DFT results

Ga4TeSeS2 (#156) | PBEsol+D3(BJ) | directionally averaged hole effective mass (harmonic mean): 0.231 mₑ
Hf3ZrS8 (#10) | DFT-r2SCAN | directionally averaged hole effective mass (harmonic mean): 0.659 mₑ